4H-SiC, O–vacancy complex (OC–VSi), 4H polytype, charge 0, spin 1, on the hexagonal site of C and the quasi-cubic site of Si, about Cs symmetry, nucleus: C with 4 Si at 1.88 to 1.90 Å, 2.95 Å from the atom with the most spin, mean of 2 alike; DD-PBE0 on HSE06 geometries; A_iso(¹³C): 6.95 MHz; anisotropic ¹³C HFC A_aniso (A∥ = A_iso + 2A_aniso): 1.83 MHz; spin-up minus spin-down electron count in the atom's Voronoi cell: 0.033 electrons